DFT results

quartz (SiO2) (space group P3221), O–Zr complex (O_i–Zr_Si), q = -2; r2SCAN (remark: such values missed their lab check); defect-induced change in the 1s binding energy of one oxygen atom 0.6 Å from the center of the defect (initial-state model, relative to the perfect crystal) -3.24 eV; defect-induced change in the 1s binding energy of one oxygen atom 2.2 Å from the center of the defect (initial-state model, relative to the perfect crystal) -1.54 eV; defect-induced change in the 1s binding energy of one oxygen atom 2.3 Å from the center of the defect (initial-state model, relative to the perfect crystal) -3.81 eV; defect-induced change in the 1s binding energy of one oxygen atom 2.6 Å from the center of the defect (initial-state model, relative to the perfect crystal) -1.76 eV; defect-induced change in the 1s binding energy of one oxygen atom 2.7 Å from the center of the defect (initial-state model, relative to the perfect crystal) -3.07 eV; defect-induced change in the 1s binding energy of one oxygen atom 3.2 Å from the center of the defect (initial-state model, relative to the perfect crystal) -2.33 eV
monoclinic HfO2 (space group P21/c), Bi on Hf's site, charge -1; r2SCAN (remark: such values missed their lab check); defect-induced change in the 1s binding energy of one oxygen atom 3.6 Å from the center of the defect (initial-state model, relative to the perfect crystal) -0.22 eV; defect-induced change in the 1s binding energy of one oxygen atom 4.3 Å from the center of the defect (initial-state model, relative to the perfect crystal) -0.34 eV; defect-induced change in the 1s binding energy of one oxygen atom 4.5 Å from the center of the defect (initial-state model, relative to the perfect crystal) -0.32 eV
InGaZnO4 (space group P2/m), O monovacancy (V_O), host with row-type Ga–Zn order, defect in charge state 0 on the O site (neighbors: 2 Ga at 1.88–2.15 Å, 2 Zn at 1.97 Å); r2SCAN (remark: such values missed their lab check); defect-induced change in the 1s binding energy of one oxygen atom 3.3 Å from the center of the defect (initial-state model, relative to the perfect crystal) -0.09 eV; defect-induced change in the 1s binding energy of one oxygen atom 3.4 Å from the center of the defect (initial-state model, relative to the perfect crystal) -0.09 eV; defect-induced change in the 1s binding energy of one oxygen atom 4.3 Å from the center of the defect (initial-state model, relative to the perfect crystal) 0.28 eV
HfZrO4 (space group Pc), oxygen–hafnium divacancy (V_O–V_Hf), polar orthorhombic phase, alternating Hf/Zr (001) layers, charge state -2, O site coordinated by 2 Hf (2.04–2.13 Å) and 1 Zr (2.17 Å); r2SCAN (remark: such values missed their lab check); defect-induced change in the 1s binding energy of one oxygen atom 2.2 Å from the center of the defect (initial-state model, relative to the perfect crystal) -0.75 eV; defect-induced change in the 1s binding energy of one oxygen atom 2.5 Å from the center of the defect (initial-state model, relative to the perfect crystal) -0.78 eV; defect-induced change in the 1s binding energy of one oxygen atom 2.7 Å from the center of the defect (initial-state model, relative to the perfect crystal) -0.98 eV; initial-state O 1s core-level binding-energy shift relative to the perfect crystal (single atom 2.8 Å from the defect center, lower value of the 2 inequivalent sites at that distance) -0.85 eV; initial-state ΔEB(O 1s) w.r.t. perfect crystal (one atom at r = 2.8 Å from defect center, higher-valued of 2 site types at this r) -0.12 eV; defect-induced change in the 1s binding energy of one oxygen atom 3.0 Å from the center of the defect (initial-state model, relative to the perfect crystal) -0.08 eV
monoclinic ZrO2 (space group P21/c), Si on Zr's site next to a vacancy of O, charge +2, on the O site with 4 Zr at 2.15 to 2.27 Å and the O site with 3 Zr at 2.05 to 2.16 Å; r2SCAN (remark: such values missed their lab check); initial-state O 1s core-level binding-energy shift relative to the perfect crystal (single atom 3.1 Å from the defect center, lower value of the 2 inequivalent sites at that distance) 0.31 eV; initial-state ΔEB(O 1s) w.r.t. perfect crystal (one atom at r = 3.1 Å from defect center, higher-valued of 2 site types at this r) 0.48 eV; initial-state O 1s core-level binding-energy shift relative to the perfect crystal (single atom 3.5 Å from the defect center, lower value of the 2 inequivalent sites at that distance) 0.39 eV; initial-state ΔEB(O 1s) w.r.t. perfect crystal (avg. of 2 atoms at r = 3.5 Å from defect center, higher-valued of 2 site types at this r) 0.51 eV; defect-induced change in the 1s binding energy of one oxygen atom 4.8 Å from the center of the defect (initial-state model, relative to the perfect crystal) 0.73 eV
β-Ga2O3 (space group C2/m), Sc on Ga's site, charge 0, on the Ga site with 6 O at 1.94 to 2.07 Å; r2SCAN (remark: such values missed their lab check); O 1s core-electron binding energy shift ΔCEBE referenced to defect-free bulk (initial-state model, mean of 3 atoms at a distance of 2.0 Å from the defect centre) -0.18 eV; defect-induced change in the 1s binding energy of one oxygen atom 2.1 Å from the center of the defect (initial-state model, relative to the perfect crystal) -0.23 eV; O 1s core-electron binding energy shift ΔCEBE referenced to defect-free bulk (initial-state model, mean of 2 atoms at a distance of 2.2 Å from the defect centre) -0.18 eV; defect-induced change in the 1s binding energy of one oxygen atom 3.3 Å from the center of the defect (initial-state model, relative to the perfect crystal) 0.10 eV; defect-induced change in the 1s binding energy of one oxygen atom 3.5 Å from the center of the defect (initial-state model, relative to the perfect crystal) 0.04 eV